Sr₂BiVO₆ (strontium bismuth vanadium oxide) [Cmc2₁, orthorhombic]
functional: r2SCAN
net magnetic moment μ: 0.00 μ_B/atom